Calculated properties

r2SCAN+rVV10 predicts that the reaction GaMe3 → GaMe2* + Me* (GaMe3 = trimethylgallium) on a-HfO₂ slab with 6.7 surface OH per nm² (cell footprint 1.19 nm²) (remark: one patch of a glass that a learned potential made) has a Ga–O separation at the saddle point for the bond that forms of 2.26 Å, a C–Hf separation at the saddle point for the bond that forms of 2.45 Å, a d_TS(Ga–C) of the bond cleaved in the reaction of 2.32 Å and a lower bound on ν_imag of the transition state of 63 1/cm.